amorphous In-Zn oxide (In:Zn = 2:1), random O atom, defect-free by r2SCAN with a full core hole (remark: such values missed their lab check; a learned potential made the glass) → normalized first moment of the O K-edge XAS over 528–548 eV (1 eV broadening, energy axis aligned to the experimental ZnO peak, highest of 64 sites) 538.97 eV, 1σ scatter in the centre of gravity of the oxygen K-edge absorption among 64 sites 0.22 eV, E$_{centroid}$ (O K-edge XAS, 528–548 eV, 1 eV broadening, calibrated to expt. ZnO peak, avg. of the 4 sites bonded to 2 In + 1 Zn) 538.47 eV, E$_{centroid}$ (O K-edge XAS, 528–548 eV, 1 eV broadening, calibrated to expt. ZnO peak, avg. of the 9 sites bonded to 2 In + 2 Zn) 538.43 eV, O K-edge XAS centroid (528–548 eV, 1 eV broadening, calibrated to the measured ZnO peak, averaged over the 10 O sites bonded to 3 In) 538.24 eV, E$_{centroid}$ (O K-edge XAS, 528–548 eV, 1 eV broadening, calibrated to expt. ZnO peak, avg. of the 26 sites bonded to 3 In + 1 Zn) 538.24 eV